First-principles data

r2SCAN + SOC predicts that Ni4Pt4Cu [I4/mmm] has a magnetic anisotropy constant of -7.36 MJ/m³ and a magnetic anisotropy energy of -1.4 meV per magnetic atom.

r2SCAN + SOC predicts that AlFe8Hf3 [R3m, rhombohedral] has a magnetic anisotropy constant of -0.10 MJ/m³ and a magnetic anisotropy energy of -0.013 meV per magnetic atom.

r2SCAN + SOC predicts that AuFe4Ti5 [P4/mmm, tetragonal] has a magnetic anisotropy constant of 0.47 MJ/m³ and a magnetic anisotropy energy of 0.10 meV per magnetic atom.

r2SCAN + SOC predicts that Ni3Fe [I4/mmm, tetragonal] has a magnetic anisotropy constant of -0.48 MJ/m³ and a magnetic anisotropy energy of -0.032 meV per magnetic atom. Experiment gives Ni3Fe (Pm-3m) a magnetic anisotropy constant of -0.0025 MJ/m³ (slowly cooled, ordered).

r2SCAN + SOC gives CrCo2Ge [P4/mmm, tetragonal] a magnetic anisotropy constant of -0.13 MJ/m³ and a magnetic anisotropy energy of -0.013 meV per magnetic atom.

r2SCAN + SOC predicts that Ta2CrPt9 [P4/mmm] has a magnetic anisotropy constant of -1.49 MJ/m³ and a magnetic anisotropy energy of -1.7 meV per magnetic atom.

r2SCAN + SOC gives Pd9VHf2 [P4/mmm, tetragonal] a magnetic anisotropy constant of -0.039 MJ/m³ and a magnetic anisotropy energy of -0.045 meV per magnetic atom.

r2SCAN + SOC gives Co4FeMn3 [P4/mmm, tetragonal] a magnetic anisotropy constant of 0.14 MJ/m³, a magnetic anisotropy energy of 0.0098 meV per magnetic atom, a magnetic anisotropy field of 0.16 T, a magnetic hardness parameter of 0.19 and a bound on the energy product of 254 kJ/m³.